First-principles data

* solid Al2(C4H7O2)2(Et)4 (C4H7O2 has SMILES CC(=O)C(C)[O-]), molecular crystal, space group P-1, 2 formula units per primitive cell, an ordered model of a disordered crystal: rev-vdW-DF2 mean bond length ⟨d(Al–O)⟩ 1.980 angstrom, mean bond length ⟨d(Al–C)⟩ 1.995 angstrom, closest approach of oxygen and hydrogen atoms in different molecules 2.45 angstrom, shortest intermolecular hydrogen–hydrogen contact distance 2.16 angstrom, closest approach of carbon and hydrogen atoms in different molecules 2.74 angstrom